Computed values

[r²SCAN] Mg at the coincidence boundary between Mo (110) and TiN (001), one solute atom per 0.84 nm², matched at 12:10 surface cells, rotated by 26.2°, TiN strained by -1.9% and -4.1% (remark: this method missed its lab check; an idealized interface, with no sites tried inside the TiN; the fracture surfaces are metastable): Rice-Wang change in the work of separation per solute atom (negative if embrittling) (solute on the TiN fracture surface) = 1.04 eV, change in the work of separation per area (solute on the TiN fracture surface) = 0.20 J/m²
[r²SCAN] Ar solute at the bcc Mo Σ5 (001) twist grain boundary, one solute atom per 0.99 nm² (remark: only its sign was checked against measurements): Rice-Wang change in the work of separation per solute atom (negative if embrittling) (solute at its most stable site on either fracture surface) = -6.89 eV, change in the work of separation per area (solute at its most stable site on either fracture surface) = -1.11 J/m²
[RPBE] iron at the coincidence boundary joining the (110) planes of molybdenum and body-centred cubic tantalum, one solute atom per 0.63 nm², matched at 9:8 surface cells, rotated by 19.5°, Ta strained by 1.1% and 1.1% (remark: the same calculation in r2SCAN missed its lab check; an idealized interface, with no sites tried inside the Ta; an atom of the conductor has entered the other material): Rice-Wang change in the work of separation per solute atom (negative if embrittling) (solute on the Ta fracture surface) = -0.35 eV
[r²SCAN] Ti at the coincidence interface of Rh(111) with Ti(0001), one solute atom per 1.00 nm², matched at 16:13 surface cells, rotated by 13.9°, Ti strained by 1.6% and 1.6% (remark: this method missed its lab check; an idealized interface, with no sites tried inside the Ti; the conductor would break within itself first): Rice-Wang change in the work of separation per solute atom (negative if embrittling) (solute on the Ti fracture surface) = 3.21 eV, change in the work of separation per area (solute on the Ti fracture surface) = 0.51 J/m²
[RPBE] Ta solute atom in the [001]-tilt Σ5 (310) symmetric grain boundary of bcc W, one solute atom per 0.79 nm² (remark: only its sign in r2SCAN was checked against measurements): Rice-Wang change in the work of separation per solute atom (negative if embrittling) (solute at its most stable site on either fracture surface) = -0.19 eV
[RPBE] Mg substituting for Cu at the coincidence interface of Al-terminated θ-CuAl2(001) with TiN(001), one solute atom per 0.72 nm², matched at 1:4 surface cells, rotated by 0°, TiN strained by 0.3% and 0.3% (remark: the same calculation in r2SCAN missed its lab check; an idealized interface, with no sites tried inside the TiN): Rice-Wang change in the work of separation per solute atom (negative if embrittling) (solute on the CuAl2 fracture surface) = -0.36 eV
[r²SCAN] Hf at the fcc Cu Σ9 (221)[1-10] symmetric tilt GB, one solute atom per 0.77 nm² (remark: only its sign was checked against measurements): Rice-Wang change in the work of separation per solute atom (negative if embrittling) (solute at its most stable site on either fracture surface) = 0.22 eV, change in the work of separation per area (solute at its most stable site on either fracture surface) = 0.05 J/m²
[GGA-PBEsol] C interstitial at the Σ3(111)[1-10] symmetric tilt boundary in CaF2-type NiSi2, one solute atom per 0.88 nm² (remark: not checked against measurements): Rice-Wang change in the work of separation per solute atom (negative if embrittling) (solute at its most stable site on either fracture surface) = 0.35 eV
[GGA-PBEsol] Co-segregated Mo(110)/wz-AlN(000-1) coincidence interface, N-terminated, one solute atom per 0.84 nm², matched at 6:5 surface cells, rotated by 19.5°, AlN strained by 1.4% and -0.6% (remark: the same calculation in r2SCAN missed its lab check; an idealized interface, with no sites tried inside the AlN; includes a transfer of charge that parted faces wouldn't have): Rice-Wang change in the work of separation per solute atom (negative if embrittling) (solute on the AlN fracture surface) = -1.28 eV
[GGA-PBEsol] chlorine substituted on an Si site at the coincidence interface of tetragonal MoSi2(110) with TiN(001), one solute atom per 1.06 nm², matched at 6:12 surface cells, rotated by 1.7°, TiN strained by 2.7% and -3.8% (remark: the same calculation in r2SCAN missed its lab check; an idealized interface, with no sites tried inside the TiN): Rice-Wang change in the work of separation per solute atom (negative if embrittling) (solute on the TiN fracture surface) = -1.89 eV
[GGA-PBEsol] H at the Ag Σ11 (113) symmetric tilt GB with [1-10] tilt axis (fcc), one solute atom per 0.70 nm² (remark: only its sign in r2SCAN was checked against measurements): Rice-Wang change in the work of separation per solute atom (negative if embrittling) (solute at its most stable site on either fracture surface) = -0.38 eV
[GGA-PBEsol] silicon substituted for ruthenium at the coincidence interface of RuAl(110) and oxygen-terminated alpha-quartz SiO2(0001), one solute atom per 1.26 nm², matched at 10:6 surface cells, rotated by 0°, SiO2 strained by 1.1% and -1% (remark: the same calculation in r2SCAN missed its lab check; an idealized interface, with no sites tried inside the SiO2; the partner has distorted; the interface was relaxed in a higher electronic state; the conductor would break within itself first; the fracture surfaces are metastable; the bare oxygen-rich face may have a lower form): Rice-Wang change in the work of separation per solute atom (negative if embrittling) (solute on the RuAl fracture surface) = 0.17 eV
[r²SCAN] interfacial Zn at coincident Cu(001)/TiN(001), one solute atom per 0.83 nm², matched at 13:9 surface cells, rotated by 33.7°, TiN strained by 1.5% and 1.5% (remark: this method missed its lab check; an idealized interface, with no sites tried inside the TiN): Rice-Wang change in the work of separation per solute atom (negative if embrittling) (solute on the TiN fracture surface) = 1.65 eV, change in the work of separation per area (solute on the TiN fracture surface) = 0.32 J/m²
[RPBE] W at the coincidence interface of Ir(111) with Ta-terminated WC-type TaN(0001), one solute atom per 1.02 nm², matched at 16:13 surface cells, rotated by 13.9°, TaN strained by 2.7% and 2.7% (remark: the same calculation in r2SCAN missed its lab check; an idealized interface, with no sites tried inside the TaN; the conductor would break within itself first): Rice-Wang change in the work of separation per solute atom (negative if embrittling) (solute on the Ir fracture surface) = -0.36 eV
[RPBE] Cu substituting for W at the coincidence interface of tetragonal WSi2(110) with Ta-terminated WC-type TaN(0001), one solute atom per 0.71 nm², matched at 4:9 surface cells, rotated by 0.2°, TaN strained by 3.1% and 2.3% (remark: the same calculation in r2SCAN missed its lab check; an idealized interface, with no sites tried inside the TaN; the conductor would break within itself first): Rice-Wang change in the work of separation per solute atom (negative if embrittling) (solute on the WSi2 fracture surface) = -0.70 eV
[r²SCAN] Re at the Cu(111)‖3C-SiC(111) coincidence interface, SiC being Si-terminated, one solute atom per 0.72 nm², matched at 13:9 surface cells, rotated by 13.9°, SiC strained by -1.4% and -1.4% (remark: this method missed its lab check; an idealized interface, with no sites tried inside the SiC; the conductor would break within itself first; includes a transfer of charge that parted faces wouldn't have): Rice-Wang change in the work of separation per solute atom (negative if embrittling) (solute on the SiC fracture surface) = 1.10 eV, change in the work of separation per area (solute on the SiC fracture surface) = 0.24 J/m²